Simulation summary

| Formula | Symmetry | Case | Theory | Remark | Result |
|---|---|---|---|---|---|
| an isolated pair of neutral Ga and Pb atoms | - | lowest electronic state found, head-on collision, by centre-of-mass energy | scalar-relativistic Hartree-Fock | not checked against measurements; lacks spin-orbit coupling, which matters here | r_min(E = 1 eV) 2.131 Å; r_min(E = 3 eV) 1.981 Å; r_min(E = 10 eV) 1.724 Å; r_min(E = 30 eV) 1.451 Å; r_min(E = 100 eV) 1.170 Å |
| the aqueous cleavage of the Si-O bond of Si(OSiH3)2(OH)-OSiH3 (a cluster model of SiO2) by water (helped by HF) | - | 3 further explicit waters, etchant at 1 mol/L, associative path | ωB97M-V/SMD//B3LYP-D4 | this method missed its lab check | Gibbs energy of activation at 25 °C taken as the largest increase from the reactants or any preceding minimum 87.3 kJ mol⁻¹; log10 of the per-bond transition state theory rate in s⁻¹ at 25 °C in 1 M etchant -2.5; log10 of the bimolecular Eyring rate constant per bond (L mol⁻¹ s⁻¹, 25 °C, dilute limit) -2.5 |
| bare W(110) slab | - | bis(tert-butylimido)bis(dimethylamido)molybdenum adsorbed on a full inhibitor layer of (dimethylamino)trimethylsilane (bound by SiMe3(NMe2) → SiC5H14N* + ½ H2; 2.0 per nm²), cell footprint 1.48 nm² | optB88-vdW//r2SCAN+rVV10 | not checked against measurements; its electronic state is in doubt | adsorption energy for molecular (undissociated) adsorption, negative if favorable -0.96 eV |
| COOH* → CO* + OH* on Si-terminated RhSi(011) (MnP type, lattice parameters b < a < c) | - | - | harmonic transition-state theory on r2SCAN+rVV10//rev-vdW-DF2 | the same calculation in rev-vdW-DF2 missed its lab check on barriers; the saddle is mainly another motion than the bond's breaking | log₁₀ of the forward rate constant k_f (s⁻¹) at 200 °C 3.2; log₁₀ of the forward rate constant k_f (s⁻¹) at 300 °C 5.0; log₁₀ of the forward rate constant k_f (s⁻¹) at 400 °C 6.2; log10 k_b (s⁻¹ per site, unit coverages) at 300 °C -4.2 |
| m-ZrO2 | - | V_Zr defect, M_tot = 0 μ_B at q = 0, M_tot = 1 μ_B at q = -1 | HSE06 | - | mass-weighted atomic displacement between the relaxed 0 and -1 charge states 5.10 amu^½ Å; maximum atomic displacement between charge states 0 and -1 0.81 Å |
| CuAl | C2/m | Al substituting for Cu and paired with an Cu self-interstitial, most stable configuration found, cell angle β = 125° | PBEsol + dilute-defect thermodynamics | not checked against measurements | effective formation energy at 300 °C in the stoichiometric crystal 0.96 eV; E_f^eff (300 °C, 0.2 at.% excess Al) 0.66 eV; E_f^eff (300 °C, 0.2 at.% excess Cu) 1.16 eV |
| bare Mo(110) slab | - | reaction HfCl4 → HfCl3* + Cl* at a full inhibitor layer of aniline (bound by aniline → C6H6N* + ½ H2; 2.6 per nm²), less one molecule per cell,, cell footprint 1.54 nm² | optB88-vdW//r2SCAN+rVV10 | not checked against measurements | transition-state energy referenced to the reactants at infinite separation -2.31 eV; activation energy E_a referenced to the adsorbed state 0.26 eV; transition-state energy difference between the inhibited and uninhibited surfaces (inhibited − uninhibited, each at its best site) 0.45 eV; energy change of reaction from isolated reactants to adsorbed products -2.46 eV |
| 2×1-reconstructed clean Si(001) surface at −3.0% biaxial in-plane strain | - | reaction C (adatom) + Si (top layer) → C (top layer) + Si (adatom) (an adatom's exchange into the top layer), cell cross-section 2.22 nm² parallel to the surface | RPBE//r2SCAN+rVV10 | not checked against measurements | reaction energy ΔE -0.53 eV |